Simulation summary

According to r2SCAN meta-GGA, Cs2Na2HfSe4 (C222) has an electron effective mass m* of 0.50 m0.
At the DFT (PBEsol) level, Li2InBiBr6 (No. 148) (remark: doubtful) shows an electron effective mass m* of 0.55 m0.
At the DFT-LDA level, Ge8H26Al2N4 (P-1) shows an electron effective mass m* of 0.61 m0.
According to TASK, Rb2SiH6 (Fm-3m) has an electron effective mass m* of 0.47 m0.